DFT results

At the r²SCAN+rVV10 level, Cu$_2$MgSe$_4$Sn [Pmn2$_1$] shows a heat of formation of -0.6 eV atom⁻¹.